Simulation summary

r2SCAN+rVV10//rev-vdW-DF2 run on SiH₂I₂(ad) → SiH₂I(ad) + I(ad) on Co/Si-terminated CoSi(100) precovered with 8.5 × 10¹⁴ Cl atoms/cm², surface cell area 1.17 nm² (remark: the same calculation in rev-vdW-DF2 missed its lab check on clean surfaces' barriers; the surface itself rearranges; the layer rearranges into a higher form than its reference, and a lower one may exist; the saddle has no imaginary mode on a rigid slab; the barrier may be too low, as DFT didn't follow the whole path; the slab's lower magnetic state isn't used) finished: Ea,rev (from separately adsorbed products) = 1.34 eV
HSE06 run on •Si≡O_3 centre near the polar-face 4H-SiC/SiO₂ interface, 4.6 Å into the amorphous SiO2 from interface 1, the Si face, (0001), of 4H-SiC against SiO2, total charge +1, reaction: Si-H → bare Si + H on a nearby anion (remark: one path at one site in one model; the products have a lower arrangement; this method missed its lab check) finished: energy of the final state relative to the neutral passivated site alone and a hole at the valence edge of 4H-SiC = 1.90 eV